compound; system; functional; remark; core-level C 1s binding-energy shift (relative to C bonded to 2 H and 2 C in gaseous butanal, 1.50 and 1.52 Å from its heavy neighbours) [eV]
amorphous SiO2 with 4.1 OH per nm²; "C atom (in C4H8O; bonded to 2 H and 2 C; C-C 1.51 to 1.52 Å) of reacted butanal (inserted into a surface Si-O bond), coverage 0.69 per nm²"; HSE06 ΔSCF on r2SCAN+rVV10 geometries; "not checked against measurements; one small patch, and a learned potential made the glass; the surface is metastable, as it has a lower form; other products may be lower"; -0.66